DFT results

Task: estimate the r2SCAN result for oxygen on the nitrogen site in Al7BN8 (Cm) (ordered alloy, Wyckoff position 2a, neighbors: 1 B + 3 Al, mean distance 1.83 Å) (remark: this charge state isn't settled).
Answer: distance between O and its nearest neighbor Al in the -1 charge state 1.81 Å and O displacement from the ideal lattice site, charge state -1 0.49 Å